First-principles data

formula  space group  case  functional  remark  result
anatase titania  -  substitutional Zn on the Ti site (Zn_Ti), total magnetic moment 1 μB for q = +1 and 0 μB for q = 0  HSE06  the same atoms are lower as another defect; such barriers missed their lab check, and real ones can be far lower  classical e⁻ capture barrier (CCD curve crossing, q_initial = +1) 0.30 eV
α-aluminum oxide  No. 167  substitutional C on the O site (C_O), total magnetic moment 1 μB for q = -1 and 0 μB for q = -2, metastable configuration at q = -1  HISS  from an extrapolated curve; such barriers missed their lab check, and real ones can be far lower  classical barrier to hole trapping by the defect in charge state -2, from configuration-coordinate curves 2.29 eV
monoclinic zirconium dioxide  -  substitutional Sn on the Zr site (Sn_Zr), total magnetic moment 1 μB for q = -1 and 0 μB for q = -2  HSE06  one charge is never the lowest (negative U); such barriers missed their lab check, and real ones can be far lower  classical e⁻ capture barrier (CCD curve crossing, q_initial = -1) 0.01 eV; electron capture barrier from Marcus theory (initial charge state -1) 0.00 eV
4H-silicon carbide  No. 186  P-vacancy pair (P_Si–V_Si), Si h site and Si k site, spin polarization 3 μB at q=0, 2 μB at q=-1, metastable atomic arrangement at q=-1  HISS  the spin is unsure; from an extrapolated curve; such barriers missed their lab check, and real ones can be far lower  classical barrier to hole trapping by the defect in charge state -1, from configuration-coordinate curves 2.35 eV
wurtzite gallium(III) nitride  No. 186  vacancy-F pair (V_Ga–F_i), total magnetic moment 1 μB for q = +1 and 2 μB for q = 0  HSE06  the spin is unsure; may be a broken-symmetry spin state; the same atoms are lower as another defect; such barriers missed their lab check, and real ones can be far lower  classical barrier to hole trapping by the defect in charge state 0, from configuration-coordinate curves 0.09 eV; Marcus barrier for hole capture in charge state 0 0.13 eV
hafnia  No. 29  substitutional W on the Hf site (W_Hf), total magnetic moment 1 μB for q = +1 and 2 μB for q = 0  HSE06  from an extrapolated curve; such barriers missed their lab check, and real ones can be far lower  classical barrier to hole trapping by the defect in charge state 0, from configuration-coordinate curves 1.75 eV
β-gallium(III) oxide  -  substitutional Re on the Ga site (Re_Ga), at the Ga site with 6 O neighbors (average distance 2.00 Å), spin moment 0 μB in the +4 charge state and 1 μB in the +3 charge state, with the +4 charge state in a metastable structure  r²SCAN  one charge would lose its carrier to a band; from an extrapolated curve; such barriers missed their lab check, and real ones can be far lower  classical e⁻ capture barrier (CCD curve crossing, q_initial = +4) 1.37 eV
low quartz (silicon dioxide)  -  P-P pair (P_Si–P_Si), total magnetic moment 0 μB for q = +2 and 1 μB for q = +1  DD-r2SCAN  one charge is never the lowest (negative U); the pair isn't bound at some charges; one vibration describes it poorly; from an extrapolated curve; such barriers missed their lab check, and real ones can be far lower  classical e⁻ capture barrier (CCD curve crossing, q_initial = +2) 0.00 eV; electron capture barrier from Marcus theory (initial charge state +2) 0.00 eV; Marcus barrier for hole capture in charge state +1 0.31 eV
hexagonal lanthana  No. 164  substitutional C on the O site (C_O), total magnetic moment 1 μB for q = +5 and 0 μB for q = +4, metastable configuration at q = +4  r²SCAN  one charge is never the lowest (negative U); an unsure charge correction; such barriers missed their lab check, and real ones can be far lower  classical e⁻ capture barrier (CCD curve crossing, q_initial = +5) 0.42 eV; electron capture barrier from Marcus theory (initial charge state +5) 0.18 eV
wurtzite aluminum nitride  -  Ca-H pair (Ca_Al–H_i), total magnetic moment 0 μB for q = 0 and 1 μB for q = -1, metastable configuration at q = -1  HISS  one charge is never the lowest (negative U); one vibration describes it poorly; the carrier changes its orbital on the way; from an extrapolated curve; such barriers missed their lab check, and real ones can be far lower  classical e⁻ capture barrier (CCD curve crossing, q_initial = 0) 0.48 eV; electron capture barrier from Marcus theory (initial charge state 0) 0.53 eV; Marcus barrier for hole capture in charge state -1 0.91 eV
zinc-blende gallium(III) arsenide  No. 216  O-vacancy pair (O_As–V_As), total magnetic moment 0 μB for q = +2 and 1 μB for q = +1, metastable configuration at q = +2  HISS  one charge is never the lowest (negative U); from an extrapolated curve; such barriers missed their lab check, and real ones can be far lower  classical barrier to hole trapping by the defect in charge state +1, from configuration-coordinate curves 0.01 eV
wurtzite zinc(II) oxide  No. 186  substitutional Te on the O site (Te_O), total magnetic moment 0 μB for q = +2 and 1 μB for q = +1  r²SCAN  one vibration describes it poorly; one charge would lose its carrier to a band; such barriers missed their lab check, and real ones can be far lower  classical barrier to hole trapping by the defect in charge state +1, from configuration-coordinate curves 0.68 eV